- tetragonal FHHg (space group P4/nmm, #129): TPSS average DOS within approximately ±0.2 eV of the Fermi level 0.167 states/eV per atom
- ReVS4 (space group R3m): LDA average DOS within approximately ±0.2 eV of the Fermi level 0.862 states/eV per atom
- monoclinic CdIr₅La₂Pt (space group Cm, #8), at 5 GPa: GGA-PBEsol cell volume per atom 18.4 Å3/atom
- trigonal C₄MoSiZr₂ (space group P3m1, #156): r²SCAN enthalpy of formation -0.03 eV/atom
- trigonal CrF₆Tl₂ (space group P3̄m1, #164): TM (remark: doubtful: the cell isn't fully relaxed) enthalpy of formation -2.32 eV/atom
- cubic CdPtRhSc (space group F4̄3m, #216): HSE (remark: without LO-TO splitting) highest optical phonon frequency at Γ 225 cm^-1
- tetragonal Cu₂HgS₄Ti (space group I4̄2m, #121), +2.25% strain along [100], no Poisson relaxation: r²SCAN CBM effective mass 0.66 m0
- tetragonal lithium hexafluorotantalate (LiTaF₆) (space group P4₂/mcm, #132): HSE calculated direct band gap 8.123 eV, hole eff. mass (directional harmonic avg.) 3.728 m0, Hill-averaged shear modulus GH 7.17 GPa, E_Hill 19.92 GPa, single-crystal elastic constant C11 72.38 GPa, single-crystal elastic constant C12 11.12 GPa
- tetragonal CoMg₅Pd₄ (space group P4/mmm, #123): r²SCAN enthalpy of formation -0.51 eV/atom
- hexagonal La₂N (space group P6₃mc, #186): GGA-PBEsol cell volume per atom 25.2 Å3/atom
- monoclinic AsBaFeLaO₆ (space group Cm, #8): SevenNet-0 (machine-learned potential) cell volume per atom 12.9 Å3/atom
- SrScS2 (space group Imma), P-1 order: PET-OMat-S (machine-learned potential) energy relative to the ordered R3̄m structure 72.57 meV atom⁻¹